Simulation summary

At the r²SCAN level, Sc3BCl3 (Pm-3m) shows a density of 3.22 g cm⁻³, a decomposition energy (negative if stable) of 154 meV atom⁻¹, a cohesive energy of 4.74 eV per atom and a DOS(E<sub>F</sub>) of 0.26 per eV per atom.